First-principles data

We ran DFT-PBEsol on Mg3Pd (space group P63/mmc, #194) (at the r2SCAN equilibrium geometry) and found that its specific Sharvin conductance, (0001) plane is 0.793 ×10¹⁵ S/m², its specific Sharvin conductance, (10-10) plane is 0.744 ×10¹⁵ S/m², its specific Sharvin conductance, (11-20) plane is 0.725 ×10¹⁵ S/m² and its specific Sharvin conductance, (10-11) plane is 0.778 ×10¹⁵ S/m².

When the reaction Si-O + NH3 → Si-NH2 + H-O of one molecule with one Si-O bond in a-Al2SiO5 (one bond selected for low product energy, r = 1.6 Å, CN(attacked Si) = 4 O, CN(leaving O) = 1 Si + 1 Al, angle at the leaving atom 156°) is calculated with PBE0-D3(BJ) on r2SCAN+rVV10 geometries (remark: a learned potential made the glass), the calculated zone-centre energy gap of the cell prior to the molecule's arrival is 6.47 eV, the calculated Eg(Γ) of the cell in the reactant complex is 6.64 eV and the calculated Γ-point electronic gap of the cell in the reaction's final state is 6.27 eV.

We ran ωB97M-V//ωB97X-D3(BJ) on the gas-phase dissociation SiCl4(PMe3) → SiCl3(PMe3) + Cl (remark: not checked against measurements) and found that its bond dissociation energy D_0 is 4.24 eV.

We ran r2SCAN ΔSCF on a P–H defect pair (P_{N}–H_{i}) in wurtzite gallium mononitride (charge +1, atom: P with 4 Ga at 2.18 to 2.25 Å, part of the defect) (remark: such values missed their lab check, which had only other elements) and found that its P 2p core-level binding energy shift relative to substitutional P on the Ga site in charge state +2 is -5.41 eV, its initial-state term of ΔEB(P 2p) (reference: P on the Ga site, defect charge +2) is -4.92 eV and its core-hole screening contribution to the P 2p binding-energy shift with respect to substitutional P_Ga with charge +2 is -0.49 eV.

When MoO2Cl2* → MoOCl2* + O* on Mo(110) precovered with 6.2 O/nm² (A = 1.12 nm²) is calculated with harmonic transition-state theory on RPBE//rev-vdW-DF2 (remark: the layer rearranges into a higher form than its reference, and a lower one may exist; an adsorbed state may be short-lived; it may split as it lands), the lg(k_fwd/s⁻¹) at 200 °C is 7.3, the lg(k_fwd/s⁻¹) at 300 °C is 8.4 and the lg(k_fwd/s⁻¹) at 400 °C is 9.1.

When the reaction O-Hf(NEt2)3* + H2O → O-Hf(NEt2)2(OH)* + HNEt2 (co-reactant's ligand exchange; following O-H* + Hf(NEt2)4 → O-Hf(NEt2)3* + HNEt2; the grafted Hf is bonded to one O and one OH of the surface) on SiO2(101) surface (α-cristobalite) bearing 4.9 OH/nm² as single silanols (surface supercell of 1.63 nm²) is calculated with RPBE//r2SCAN+rVV10 (remark: not checked against measurements), the adsorption energy of the reactant before it reacts (negative values mean binding) is -0.39 eV, the reaction energy ΔE, separated reactants → separated products is -1.08 eV, the energy change from the separated reactants to the separated products, at the energetically preferred site found is -1.47 eV, the ΔE_rxn from the separated reactants to the adsorbed products, prior to desorption is -0.48 eV and the energy needed to release the adsorbed product into the gas phase is -0.59 eV.

We ran rev-vdW-DF2 on the reaction Ru(tmm)(CO)3(g) + 4 HCOOH(g) → Ru(s) + 11 CO(g) + 7 H2(g) (tmm: trimethylenemethane) (remark: this method missed its lab check, putting depositions too far uphill) and found that its ZPE-uncorrected reaction energy (electronic energies only) is 12.13 eV, its ΔG_rxn (200 °C, each gas at 1 bar) is 1.56 eV, its ΔG_rxn (300 °C, each gas at 1 bar) is -0.23 eV and its ΔG_rxn (400 °C, each gas at 1 bar) is -2.04 eV.

We ran r2SCAN ΔSCF on r2SCAN+rVV10 geometries on a C atom (in C6H19N2Si, which has no bond to the surface; bonded to 3 H and Si; C-Si 1.87 Å) of reacted SiMe2(NMe2)2 (turned into C6H19N2Si (with H from the slab, with no bond to the surface)) on (111)-oriented TiN with O on every N site of the next growth layer and H attached to one of every three such O atoms (θ = 1.08 nm⁻²) (remark: not checked against measurements; an idealized termination; other products may be lower) and found that its initial-state part of the C 1s shift (relative to C bonded to 3 H and Si in gaseous SiMe2(NMe2)2, after adding the adsorbate-free surface's work function) is 1.92 eV.

We ran DFT-HSE06 on a W–vacancy defect pair (W_{In}–v_{In}) in indium gallium zinc oxide (InGaZnO4) (space group P2/m, #10) (cation-ordered supercell, global-minimum configuration found per charge state) (remark: not checked against measurements) and found that its relaxation volume ΔV_rel of the -1 charge state, Fermi energy at the valence band edge is -2.3 Å3 and its relaxation volume (charge state -1, electron reservoir at the CBM) is -6.0 Å3.

We ran ωB97M-V/SMD//B3LYP-D4 on water-solvated In(OH)2(H2O)-NHIn(OH)2(H2O) (before any attack on the bond shown by the dash, its lowest tautomer has a proton moved) and found that its In-N Wiberg bond order (bond to the leaving group) is 0.46, its IAO charge on the central In atom is 1.61 e, its IAO-derived partial atomic charge on the N being displaced is -1.01 e, its HOMO energy is -10.499 eV and its ε_LUMO (orbital may be diffuse) is -0.056 eV.

When the reaction C6H11* + H2 → C6H12 + H* at a full inhibitor layer of 3-hexyne (bound by hexyne + H* → C6H11*; 2.7 per nm²) on a-TiO2 (4.1 OH/nm²) (A = 1.46 nm², P = 10 Pa) is calculated with transition-state theory on rev-vdW-DF2//r2SCAN+rVV10 (remark: r2SCAN+rVV10 missed its lab check on layers' densities and losses; one patch of a glass that a learned potential made; the loss may only thin the layer; with estimated vibrations), the log10 of the net rate per site in s⁻¹ at 150 °C, ignoring competing reactions is -33.7, the log10 of the net rate per site in s⁻¹ at 250 °C, ignoring competing reactions is -26.8, the log10 of the net rate per site in s⁻¹ at 350 °C, ignoring competing reactions is -22.1 and the log10 of the net rate per site in s⁻¹ at 450 °C, ignoring competing reactions is -18.7.

We ran r2SCAN+rVV10 on the reaction CH2* → CH* + H* (decomposition of an adsorbed fragment; the group's H moves to a surface Si atom that is two bonds from its site) bridging the two atoms of one dimer (Si and Si) on otherwise clean Si0.5Ge0.5(001)-(2×1) coherently strained to Si (−2.0% strain) (surface supercell of 2.36 nm²) (remark: one random arrangement of the alloy) and found that its R(H-Si) in the transition-state geometry, new bond is 1.73 Å, its d(C–H) at the TS (bond cleaved) is 1.79 Å and its lower bound on the imaginary mode frequency at the first-order saddle point is 1231 1/cm.

When an O atom (neighbours Ga at 1.99 Å (which has 5 O), In at 2.16 Å (5 O), Ga at 2.20 Å (5 O), In at 2.38 Å (6 O)) in amorphous phase of In-Ga-Zn-O with 3:1:1 cation stoichiometry (pristine, quenched model 2, 1 eV broadening, energies calibrated against the measured ZnO peak) is calculated with LAK with a full core hole on r2SCAN geometries (remark: not checked against measurements; a learned potential made the glass), the absolute height of the 1st of 3 peaks in the oxygen K-edge absorption spectrum is 0.89 Mb, the peak absorption cross section at the oxygen K edge (2nd peak out of 3) is 0.83 Mb and the O K-edge XANES peak cross-section (peak 3 of 3) is 0.32 Mb.

We ran HSE06 on r2SCAN geometries on an In atom (neighbours O at 2.13, 2.16, 2.27 and 2.28 Å; H at 1.79 Å; nearest metal Zn at 3.11 Å; 1.79 Å from the defect) at an O vacancy holding one H (charge +1; as H on metal; the missing O was bonded to 2 In and 1 Zn; nearest metals In at 2.0 Å, Zn at 2.1 Å, In at 2.2 Å, In at 3.1 Å and Zn at 3.7 Å) in amorphous In-Zn-O with In:Zn = 1:1 (remark: such values missed their lab check, which had only other elements; a learned potential made the glass) and found that its nuclear quadrupole interaction constant C_Q(¹¹⁵In) is -198 MHz and its quadrupole asymmetry parameter η is 0.78.

When P substituting for one Ti atom at a depth of 2.2 Å in Ti(0001) is calculated with RPBE on rescaled rev-vdW-DF2 geometries (remark: the same calculation in rev-vdW-DF2 missed its lab check on pure metals; magnetic, but relaxed without spin; run without spin, though it may be magnetic), the substitution energy of P for Ti (P referenced to gas-phase PH3 minus 3/2 H2, Ti to solid Ti) is -1.47 eV and the segregation energy E_seg with respect to the same type of site at a depth of 4.5 Å (negative if this site is favoured) is 0.15 eV.

When H at an interstitial site (H_{i}) in cubic boron monoarsenide (space group F-43m, #216) is calculated with DFT-HSE06, the minimum H–B interatomic distance in charge state +1 is 1.25 Å, the minimum H–B interatomic distance in charge state 0 is 1.20 Å and the minimum H–B interatomic distance in charge state -1 is 1.21 Å.

We ran transition-state theory on rev-vdW-DF2//r2SCAN+rVV10 on the reaction N-H* + MoCl5 → N-MoCl4* + HCl at a full inhibitor layer of CF3COOH (bound by CF3COOH + NH2* → C2O2F3* + NH3; 3.4 per nm²) on a-Si3N4 with 4.3 NH2/nm² and 4.3 NH/nm² (A = 1.16 nm², P = 10 Pa) (remark: not checked against measurements; its edge-sharing tetrahedra may be unusually reactive; one patch of a glass that a learned potential made; the slab has a lower form; with estimated vibrations) and found that its kB T² d ln k/dT for the reaction from the adsorbed state at 400 °C is 2.09 eV, its log10 of the rate constant from the adsorbed state in s⁻¹ at 400 °C is -4.9, its log10 of the back-reaction rate constant in s⁻¹ at 400 °C is -0.9 and its log10 of the reactive sticking probability at 400 °C is -18.8.

When the reaction HfCp(NMe2)3 → Hf(C5H5)(NMe2)2* + NMe2* (HfCp(NMe2)3 = (cyclopentadienyl)tris(dimethylamido)hafnium) at a full inhibitor layer of CF3COOH (bound by CF3COOH → C2O2F3* + ½ H2; 6.1 per nm²), less one molecule per cell, on clean copper (111) surface (supercell area of 1.48 nm²) is calculated with r2SCAN+rVV10 (remark: not checked against measurements; a surface atom is drawn up, over an unknown barrier; from a constrained structure, not a true saddle; the inhibitors move aside, over an unknown barrier), the transition-state energy relative to the separated reactants is 0.58 eV and the transition-state energy difference between the inhibited and uninhibited surfaces (inhibited − uninhibited, each at its best site) is 1.36 eV.

We ran DFT-HSE06 on a missing O atom (v_{O}) in monoclinic hafnium(IV) oxide (space group P21/c, #14) (lowest-energy configuration for each charge state) (remark: the supercell may bias an open shell's anisotropy; not checked against measurements) and found that its strain derivative of the defect formation energy, dE_f/dε, for biaxial tension in the (001) plane, q = +1, EF at the VBM is 45 meV/% and its dE_f/dε (uniaxial stress ∥ [100], tensile ε > 0, q = +1, EF = E_VBM) is 35 meV/%.

We ran DFT-HSE06 on N at an interstitial site (N_{i}) in bixbyite diindium trioxide (lowest-energy configuration for each charge state) (remark: the supercell may bias an open shell's anisotropy; not checked against measurements) and found that its minimum dE_f/dε over defect orientations for biaxial tensile strain in the (001) plane, q = +1, EF at the VBM is -135 meV/%, its upper bound over defect orientations of the formation energy change per unit tensile biaxial strain in the (001) plane, charge +1, Fermi level at VBM is -91 meV/%, its dE_f/dε for uniaxial stress ∥ [110] (ε > 0 in tension, q = +1, EF = E_VBM, min. over orientations) is -90 meV/% and its maximum strain derivative of the defect formation energy over orientations, uniaxial tension along [110], charge state +1, Fermi level at the VBM is -1 meV/%.

We ran scalar-relativistic CCSD(T) on an isolated neutral Ti–Sb atom pair (spin-polarized (unrestricted), lowest state found) (remark: less sure, as one determinant describes the pair poorly; unlike r2SCAN's) and found that its net number of unpaired electrons at 1.5 Å is 1 and its net number of unpaired electrons at 1.8 Å is 1.

We ran ωB97M-V without VV10//ωB97X-D3(BJ) on gaseous Si(allyl)(OMe)3 (name: (allyl)trimethoxysilane) and found that its permanent dipole moment is 1.25 D.

We ran r2SCAN+rVV10 on a 2-atom W cluster on a free monolayer of MoS2, with one top S in 16 missing (lowest heaped or upright form) and found that its smallest W-W separation within the cluster is 2.22 Å, its distance to the nearest surface S atom is 2.34 Å, its net atomic charge summed over the cluster, Bader method is 0.77 e, its net Hirshfeld spin moment of the cluster is 1.4 μ_B and its cluster/support interaction energy with the isolated cluster kept at its adsorbed geometry (positive for attraction) is 2.51 eV.

When a (011) slab of titanium monosilicide (TiSi) (space group Pnma, #62) (outer planes as cut: Ti2/Ti2/Si2/Si2 at depths of 0.0/0.7/1.5/2.1 Å, axes: 6.5 × 3.6 × 5.0 Å) is calculated with r2SCAN+rVV10//rev-vdW-DF2 (remark: not checked against measurements), the WF is 3.59 eV.